| Compound | Symmetry | Functional | Magnetic moment per atom [Bohr magnetons per atom] |
|---|---|---|---|
| MoKCs2F6 | Fm-3m | r2SCAN+U | 0.3 |
| Ga3Co4Sc | P4/mmm | DFT-r2SCAN | 0.0 |
| RuFeScSi2 | I-4m2 | DFT-r2SCAN | 0.0 |
| Mo3VNb4 | Pmmm | DFT-r2SCAN | 0.0 |